{"compound": "W5Si3 on c-BN(001)", "method": "r2SCAN meta-GGA", "interface energy [J/m²]": 3.98}
{"compound": "film of Nb3Te on Si (111)", "method": "r2SCAN meta-GGA", "interface energy [J/m²]": 0.32}
{"compound": "film of Ni on α-Ga2O3 (0001)", "method": "r2SCAN meta-GGA", "interface energy [J/m²]": 2.10}
{"compound": "film of WNi4 on AlGaN2 (0001)", "method": "r2SCAN meta-GGA", "interface energy [J/m²]": 1.81}
{"compound": "Ba on AlSb(110)", "method": "r2SCAN meta-GGA", "interface energy [J/m²]": -1.95}
{"compound": "Pd2B on AlSb(001)", "method": "r2SCAN meta-GGA", "interface energy [J/m²]": 0.12}
{"compound": "Ta2C on SiGe(001)", "method": "r2SCAN meta-GGA", "interface energy [J/m²]": 1.36}
{"compound": "film of LaSi2 on AlSb (110)", "method": "r2SCAN meta-GGA", "interface energy [J/m²]": 0.13}